## Mn₂Ca₃O₇ (No. 36), +3% uniaxial strain along [001], other dimensions held
PBEsol results
CBM effective mass: 1.38 mₑ

## CoAg3Cu2Sn6 (P-3m1)
PBEsol results
formation energy: -0.02 eV per atom